Computed values

When hafnium triselenide [P2<sub>1</sub>/m] ((001) plane strained biaxially by -2%) is calculated with r²SCAN, the median energy of optical transitions is 4.224 eV.

We ran MS-PBEl on BaPbSe3 [I4/mcm] and found that its D(E) averaged from about 0.2 eV below to about 0.2 eV above E<sub>F</sub> is 0.071 states/eV per atom.

We ran PET-OMat-S (machine-learned potential) on MnNi<sub>7</sub> [Cmmm] (remark: without LO-TO splitting) and found that its ω<sub>max</sub>(Γ) is 283 cm⁻¹.

We ran rMGGAC on NbCo2Sn [Fm-3m] and found that its D(E) averaged from about 0.2 eV below to about 0.2 eV above E<sub>F</sub> is 0.399 states/eV per atom, its Fermi-surface average of v<sub>F</sub> is 3.335 10⁵ m/s, its spin polarization near E<sub>F</sub> is 92.15 % and its highest spin magnetic moment among all atomic sites is 1.520 Bohr magnetons.

We ran AM05+SOC on SrLaRu<sub>2</sub>Ge<sub>2</sub> [P4mm] and found that its D(E) averaged from about 0.2 eV below to about 0.2 eV above E<sub>F</sub> is 0.765 states/eV per atom.

We ran TPSSh on YTeF [P6<sub>3</sub>/mmc] (uniaxially strained by +3.6% along [11-20]) and found that its calculated E<sub>g</sub> (direct) is 1.686 eV.

We ran HSE06@PBE on hafnium germanate [P-4m2] and found that its calculated band gap E<sub>g</sub> is 2.69 eV.

When SrNiSe<sub>3</sub> [P6<sub>3</sub>mc] is calculated with MS2, the D(E) averaged from about 0.2 eV below to about 0.2 eV above E<sub>F</sub> is 0.602 states/eV per atom.

When Ti<sub>3</sub>TaCd<sub>2</sub>C<sub>2</sub> [P3m1] is calculated with HISS+SOC, the V/N is 14.8 Å3/atom.

When Re<sub>3</sub>PtS<sub>4</sub>Te<sub>4</sub> [R3m] is calculated with HSE06 (remark: doubtful: it includes the strain energy of another functional's geometry), the enthalpy of formation is -0.36 eV per atom.

When Co<sub>4</sub>Al<sub>3</sub>Ge [P4/mmm] (at 10 GPa) is calculated with r²SCAN, the magnetic moment per atom is 0.20 μ_B/atom.

When Cu<sub>2</sub>TlAlSe<sub>4</sub> [Aem2] is calculated with MACE-MPA-0 (machine-learned potential), the polycrystalline shear modulus in the Voigt-Reuss-Hill approximation is 16.78 GPa, the E<sub>VRH</sub> is 45.07 GPa, the maximum zone-centre vibrational frequency of the computational cell is 335.7 cm⁻¹, the energy relative to the ordered I-42m structure is 25.09 meV atom⁻¹, the ν<sub>H</sub> is 0.343 and the longitudinal sound velocity v<sub>l</sub> (polycrystalline) is 3.501 km/s.

When RbMg<sub>4</sub>Sb<sub>3</sub> [P4/mmm] (uniaxially strained by +0.5% along [001]) is calculated with mTASK, the calculated band gap E<sub>g</sub> is 1.98 eV.

When ZrPt2Se6 [C2/m] (+2.4% biaxial strain in the (001) plane, other dimensions held) is calculated with rev-vdW-DF2 (remark: doubtful: the gap is so narrow that the bands may be inverted), the effective mass of electrons is 0.54 mₑ.

We ran r²SCAN on Mn<sub>2</sub>Ni<sub>4</sub>PtPd [Pmmm] ((001) plane strained biaxially by +1.5%) and found that its magnetic moment per atom is 1.38 μ_B/atom.

When MgAgPt<sub>3</sub>Si [R3m] is calculated with r²SCAN+D3(BJ), the enthalpy of formation is -0.62 eV per atom.

When orthorhombic ordered PbS0.25Se0.25Te0.5 [Cmmm, No. 65] is calculated with GFN1-xTB (tight binding), the V/N is 27.7 Å3/atom.

We ran r²SCAN+SOC on marcasite-type nickel diselenide and found that its D(E) averaged from about 0.2 eV below to about 0.2 eV above E<sub>F</sub> is 0.594 states/eV per atom.

When AlCrRh<sub>4</sub>Ga<sub>2</sub> [P4/mmm] (at 3 GPa) is calculated with r²SCAN, the V/N is 13.3 Å3/atom.

When epsilon1-tricopper germanide [Pmmn] (uniaxially strained by +2% along [100]) is calculated with SOGGA11, the calculated band gap E<sub>g</sub> is 0.00 eV.

We ran r²SCAN on MgLaCu2Sb2 [P-3m1] and found that its V/N is 21.7 Å3/atom.

We ran r²SCAN on Ti<sub>2</sub>Cu<sub>3</sub>Ru [Cmmm] and found that its V/N is 13.4 Å3/atom.

When FePtPd3Ir3 [Pmm2] (spins up-up-down) is calculated with PBEsol, the magnetic moment per atom is 0.14 μ_B/atom.

We ran r²SCAN on RbAgSiCl<sub>6</sub> [P312] (at 4 GPa) and found that its calculated band gap E<sub>g</sub> is 3.09 eV.